DFT results

At the PET-MAD-S 1.6+D3(BJ) (machine-learned potential) level, B3 AlAs shows a formation enthalpy of -0.60 eV atom⁻¹. In experiments on AlAs (F-43m), the formation enthalpy is -116.3 kJ/mol, or -0.6027 eV/atom (298.15 K). At the GGA-PBE level, orthorhombic Ga2ScAlP4 (space group I2_12_12_1, No. 24) (remark: doubtful: it includes the strain energy of another functional's geometry) shows a formation enthalpy of -0.57 eV atom⁻¹. At the PET-OMat-S (machine-learned potential) level, a two-dimensional structure of monoclinic MoSeTe (space group Pm, No. 6) (1 monolayer) (remark: doubtful: it includes the strain energy of another functional's geometry) shows a formation enthalpy of -0.43 eV atom⁻¹. According to RPBE+D3, wurtzite ZnO (space group P6_3mc, No. 186) (remark: doubtful: it includes the strain energy of another functional's geometry) has a formation enthalpy of -1.37 eV atom⁻¹. Experimentally, it has a formation enthalpy of -350.46 kJ/mol (single crystal, 298.15 K, calorimetry). According to MACE-MPA-0 (machine-learned potential), cubic CoCu3 (space group Pm-3m, No. 221) has a formation enthalpy of 0.16 eV atom⁻¹. According to LAK, PbNCSCl (space group P21/m) (remark: doubtful: it includes the strain energy of another functional's geometry) has a formation enthalpy of -0.55 eV atom⁻¹. According to vdW-DF-cx, orthorhombic La2OSe2 (space group Pnma, No. 62) (remark: doubtful: it includes the strain energy of another functional's geometry) has a formation enthalpy of -2.69 eV atom⁻¹. At the LDA level, rhombohedral Ag2Au3Bi (space group R32, No. 155) (remark: doubtful: it relaxed to a cell whose proportions differ from the given one's by over 8%) shows a formation enthalpy of 0.07 eV atom⁻¹. According to GGA-PBEsol, cubic AlAg3 (space group Pm-3m, No. 221) has a formation enthalpy of -0.08 eV atom⁻¹. According to MACE-MPA-0 (machine-learned potential), trigonal Ti2TaWCo8 (space group P3m1, No. 156) has a formation enthalpy of -0.20 eV atom⁻¹. According to LAK, a two-dimensional structure of AlIn3Ga2Se6 (remark: doubtful: it includes the strain energy of another functional's geometry) has a formation enthalpy of -0.70 eV atom⁻¹. At the r²SCAN level, orthorhombic Ta2NbVN4 (space group Amm2, No. 38) shows a formation enthalpy of -1.34 eV atom⁻¹. According to GGA-PBE, monoclinic AuAl (space group P2_1/m, No. 11) has a formation enthalpy of -0.41 eV atom⁻¹. As measured, AuAl (phase not stated) has a formation enthalpy of -18.5 kcal/mol, or -0.401 eV/atom (298 K). At the SevenNet-0 (machine-learned potential) level, monoclinic Sr2HfNbO6 (space group P2_1/c, No. 14) shows a formation enthalpy of -3.07 eV atom⁻¹. At the PET-MAD-S 1.6+D3(BJ) (machine-learned potential) level, monoclinic TiCl4 (space group P2/c, No. 13) shows a formation enthalpy of -1.88 eV atom⁻¹. At the LAK level, orthorhombic Sn2GeSiO8 (space group Pmmm, No. 47) (remark: doubtful: it includes the strain energy of another functional's geometry) shows a formation enthalpy of -2.01 eV atom⁻¹. At the r2SCAN+D3(BJ) level, trigonal ordered GaTe0.25Se0.75 (space group P3m1, No. 156) (remark: doubtful: it includes the strain energy of another functional's geometry) shows a formation enthalpy of -0.60 eV atom⁻¹. At the GGA-PBE level, tetragonal Bi2OSe2 (space group P4/nmm, No. 129) (remark: doubtful: it includes the strain energy of another functional's geometry) shows a formation enthalpy of -0.63 eV atom⁻¹. According to PET-OMat-S (machine-learned potential), monoclinic ScAl2In3N6 (space group P2/m, No. 10) has a formation enthalpy of -0.45 eV atom⁻¹. At the GGA-PBE level, triclinic Al5InWO12 (space group P1, No. 1) shows a formation enthalpy of -2.52 eV atom⁻¹. At the PBE+D3(BJ) level, orthorhombic BaZrTe6 (space group Amm2, No. 38) shows a formation enthalpy of -0.71 eV atom⁻¹. At the GGA-PBEsol level, orthorhombic HfZrN (space group Cmmm, No. 65) shows a formation enthalpy of -1.36 eV atom⁻¹. At the PET-OMat-S (machine-learned potential) level, monoclinic Y2AlSnSi2 (space group C2/m, No. 12) shows a formation enthalpy of -0.53 eV atom⁻¹. According to LDA, monoclinic InGaAl2P3N (space group Pm, No. 6) (remark: doubtful: it includes the strain energy of another functional's geometry) has a formation enthalpy of -0.48 eV atom⁻¹.